MGGAC predicts that BaGaGeH(11-20) (No. 156) (10.8 Å thin film) has a calculated bandgap energy of 0.9 eV.
rMS-RPBEl predicts that the (111) surface of iridium aluminum boride Ir6Al2B (No. 225) (4.5 Å thin film) has a WF of 5.4 eV.
v2-sregTM predicts that a (0001) film of Au3Sb2 (about 8 Å thick, with Pt for the outermost Au) has a density of states within about 0.2 eV of the Fermi energy of 0.550 states/eV per atom.
PBEsol+DMFT predicts that the (001) surface of TiNbAu (P4/nmm) (9.2 Å film) has a calculated bandgap energy of 0.0 eV.
HSE06 predicts that the iridium germanide Ir3Ge (No. 140) (remark: doubtful: it includes the strain energy of another functional's geometry) has a ΔE_f of -0.2 eV atom⁻¹.
PBEsol+DMFT predicts that RuO3 (P6322) has a highest long-lived on-site d-electron moment in the paramagnetic (PM) phase of 0.122 μB and a max. d-shell μ_inst of 1.681 μB.
r²SCAN gives Mn incorporated on the Mg sublattice (Mn_Mg) (14-fold site) in Mg-Au-Cu compound Mg4Au5Cu (No. 123) (Mn doping level: 25%) a density of states within about 0.4 eV of the Fermi energy of 0.290 states/eV per atom, a spin polarization near the Fermi level of -8.33 %, a net μ_spin per cell of 4.375 μB and a largest single-site spin moment (m_max) of 4.274 μB.
r2SCAN+D3(BJ)-ATM predicts that a neutral O vacancy defect (v_O) (next to 2 Hf and 1 Sn) in strontium tin hafnium oxide SrSnHf2O6 (No. 146) (supercell size: 30 atoms) (remark: doubtful) has a calculated largest energy gap near the Fermi level of 1.546 eV.
r2SCAN+D3(BJ)-ATM predicts that a neutral Ti vacancy defect (v_Ti) (site 2 of 4) in Ti-Nb compound Ti4Nb3 (No. 11) (supercell size: 28 atoms) has a density of states within about 0.4 eV of the Fermi energy of 1.293 states/eV per atom.
r2SCAN+rVV10 gives the (010) surface of Sc-Ir-Co compound Sc3Ir2Co (No. 65) (6.7 Å thin film) (remark: doubtful: it includes the strain energy of another functional's geometry) a surface energy σ of 2.2 J/m^2.
MACE-MPA-0 (machine-learned potential) predicts that a neutral Fe vacancy defect (v_Fe) (next to 13 Fe and 1 Rh) in Fe-Rh compound Fe7Rh (No. 166) (Fe-rich limit, 32-atom supercell) has a defect formation energy of 2.0 eV.
r²SCAN gives a neutral In vacancy defect (v_In) (site 1 of 5) in In5AlAs2Sb4 (No. 1) (supercell size: 36 atoms) an average nearest-neighbor outward relaxation at the defect site of -0.287 Å and a greatest distance moved by any host atom of 0.387 Å.
HSE12 predicts that Na substituting for Ta in L12 TaRh3 (Pm-3m) (1 in 8) has a density of states within about 0.4 eV of the Fermi energy of 0.344 states/eV per atom.
EV93 gives a 2D slab of ZrTeS4 (No. 10) (1 monolayer) (remark: doubtful) a directionally averaged hole effective mass (harmonic mean) of 0.340 mₑ.
r²SCAN predicts that PdAg3 (Pmmn) has a volume per atom of 17 A^3/atom.
PBEsol gives the copper mercury gallium selenide CuHg2GaSe4 (No. 121) a calculated ε(lowest unoccupied) − ε(highest occupied) of 0.000 eV.
HSE06 gives Y incorporated on the In sublattice (Y_In) in indium sulfide In2S3 (No. 167) (on 1 of 12 sublattice sites) (remark: doubtful: it includes the strain energy of another functional's geometry) a ΔE_sub of -3.9 eV.
SG4 gives the (101) surface of beryllium copper iodide BeCu2I4 (No. 121) (15.8 Å thin film) (remark: doubtful: it includes the strain energy of another functional's geometry) a surface energy σ of 0.1 J/m^2.
PBEsol gives the (110) surface of Y-Ir-In compound Y2IrIn (No. 123) (7.3 Å thin film) a WF of 3.6 eV.
r2SCAN+rVV10 gives a neutral Co vacancy defect (v_Co) (next to 11 Co and 1 Ta) in Ta-Co compound TaCo8 (No. 139) (supercell size: 27 atoms) a density of states within about 0.4 eV of the Fermi energy of 0.868 states/eV per atom, a spin polarization near the Fermi level of -55.18 %, a net μ_spin per cell of 34.79 μB and a largest single-site spin moment (m_max) of 1.795 μB.
PET-OMat-S (machine-learned potential) gives Zn3Cd3S2SeTe3 (Cm) a Voigt–Reuss–Hill shear modulus of 19.34 GPa, an aggregate Young's modulus Y (VRH) of 50.84 GPa, a highest phonon frequency at q = 0 for the cell used in the calculation of 266.4 1/cm, a mixing energy relative to Cd6S2SeTe3 and Zn6S2SeTe3 in the Cm structure of 1.661 meV/atom, a Poisson's ratio (Voigt–Reuss–Hill average) of 0.314 and a polycrystalline P-wave velocity of 3.713 km s⁻¹.
HSEsol predicts that the (001) surface of Ni-Al compound Ni3Al (No. 59) (8.6 Å thin film) has a calculated bandgap energy of 0.0 eV. In experiments on bulk Ni3Al (phase not stated), the band gap is 0 eV (metallic, no gap).
LDA predicts that Co5B2Si (No. 69) has a density of states within about 0.4 eV of the Fermi energy of 1.103 states/eV per atom, a spin polarization near the Fermi level of -16.90 % and a largest single-site spin moment (m_max) of 0.381 μB.
PBEsol gives the (110) surface of Y-In-Bi compound YInBi2 (No. 123) (11.8 Å thin film) a density of states within about 0.2 eV of the Fermi energy of 0.555 states/eV per atom.